Calculated properties

| Compound | Symmetry | Theory | net magnetization [μB/atom] |
|---|---|---|---|
| PdMn₇ | Fm3̄m | HISS | 3.94 |
| CoNi₃In₄ | Im3̄m | hybrid DFT (HSE06) | 0.22 |
| BaCoIrCu | Cm | DFT-PBEsol | 0.32 |
| Zr2VGa3 | R-3m | PBEsol+SOC | 0.08 |